Calculated properties

With PBEsol, we obtain for Ga2ScAlO6 [R3] a mass per unit volume of 5.181 g/cm³, a mean NN distance of 1.922 Å, a unit cell dimension a of 5.021 Å, a c of 13.54 Å, an Al–neighbour distance averaged over the 6 closest atoms of 1.928 Å and a Sc–neighbour distance averaged over the 6 closest atoms of 2.113 Å.

Calculations on GeSiO4 [I41/amd] with PBE yield a mass per unit volume of 4.778 g/cm³, a mean NN distance of 1.683 Å, a unit cell dimension a of 6.046 Å, a c of 6.263 Å and a Ge–neighbour distance averaged over the 8 closest atoms of 2.110 Å.